First-principles data

Formula & Functional & Remark & 0 K thermochemical limit for the reaction [eV] \\
\hline
gas-phase OH⁺ formation via e⁻ + Ni(OH)2 → Ni(OH) + OH⁺ + 2e⁻ & B2GP-PLYP-D3(BJ)//ωB97X-D3(BJ) & not checked against measurements; spin-contaminated; an electronic state is unsure & 17.36 \\